With hybrid DFT (HSE06), we obtain for a neutral O vacancy in a sheet of MgTiO3 (30-atom cell) (remark: doubtful) a VBM depth below vacuum of 3.12 eV. With DFT (LDA), we obtain for Cd2 F1 N1(11-20) [R-3m] (6.9 Å film) (remark: doubtful) a density of states within about 0.2 eV of the Fermi energy of 0.209 states/eV per atom. Calculations on diamond (carbon) with PBE+D3(BJ) yield a theoretical lowest direct bandgap of 5.622 eV. In the lab, C (Fd-3m) shows a smallest direct gap of 7.4 eV (diamond, 298 K). With DFT-PBEsol, we obtain for a neutral vacancy on the Li sublattice (v_Li) in Al1 Li2 O4 V1 [Pmmn] (32-atom cell) a theoretical max. energy gap near EF of 2.307 eV and a theoretical HOMO-LUMO energy gap ΔEHL of 0.000 eV. With LAK, we obtain for Cu3 Ni1 [Pm-3m] (remark: doubtful: it includes the strain energy of another functional's geometry) a ΔH_mix from the Fm-3m end members Ni and Cu of 54.76 meV per atom. Calculations on a neutral Zn vacancy in MgCdZnS3 [P3m1] (24-atom cell) with DFT-PBEsol (remark: doubtful: the moment doesn't fit the electron count, so bands are partly filled on this k-mesh) yield a net μ_spin per cell of 1.7 Bohr magnetons and a largest atomic spin magnetic moment of 0.253 Bohr magnetons. With DFT (LDA), we obtain for Ge3 Mg1 O4 [Amm2] a volume per atom of 13.7 Å^3/atom. With r²SCAN+D3(BJ), we obtain for a neutral vacancy on the Al sublattice (VAl) (site 1 of 2) in Al2 Ga3 In1 Sb6 [P3m1] (36-atom cell) (remark: doubtful: the moment doesn't fit the electron count, so bands are partly filled on this k-mesh) a net μ_spin per cell of 0.673 Bohr magnetons and a largest atomic spin magnetic moment of 0.080 Bohr magnetons. With optB88-vdW, we obtain for Ge2 Ni1 Pd1(100) [Pmn21] (14.3 Å film) a workfunction of 4.79 eV. With DFT-PBE, we obtain for LiY3S3Se2 [P-62m] a volume per atom of 34.9 Å^3/atom. Calculations on Al2 Ga1 In2 N8 Y3 [Cm] with DFT (r2SCAN) yield a theoretical max. energy gap near EF of 1.738 eV and a theoretical HOMO-LUMO energy gap ΔEHL of 1.738 eV. With DFT-PBEsol, we obtain for C on the N site (CN) in magnesium germanium nitride [R-3m] (1 in 14) a lattice parameter a of 2.987 Å, a c lattice constant of 14.88 Å, a mean dopant-site bond length (CN = 6) of 2.146 Å and a volume change per atom of 1.271 %.